PBEsol + Boltzmann transport with a constant relaxation time run on γ-titanium monoaluminide, geometry optimized at the r²SCAN level (remark: the same calculation in r2SCAN missed its lab check on Hall coefficients for a constant mean free path; a component's sign depends on the scattering that is assumed) finished: ordinary low-field Hall coefficient RH for B ∥ a at 295 K (negative for electrons) = -1.34 ×10⁻¹⁰ m³/C, low-field ordinary RH (295 K, H ∥ c) = -0.496 ×10⁻¹⁰ m³/C, low-field ordinary Hall constant at 295 K, averaged over field directions (positive if hole-like) = -1.06 ×10⁻¹⁰ m³/C
HSE06 + Boltzmann transport with a constant mean free path run on tetragonal Rh₂LaB₂C (I4/mmm, #139), geometry optimized at the r²SCAN level (remark: the same calculation in r2SCAN missed its lab check) finished: ordinary low-field Hall coefficient RH for B ∥ a at 295 K (negative for electrons) = 1.48 ×10⁻¹⁰ m³/C, low-field ordinary RH (295 K, H ∥ c) = 2.65 ×10⁻¹⁰ m³/C, low-field ordinary Hall constant at 295 K, averaged over field directions (positive if hole-like) = 1.87 ×10⁻¹⁰ m³/C